Crystal	Space group	Theory	E_form [eV atom⁻¹]
rhombohedral CGe4Si4Sn	R3m	LDA	0.29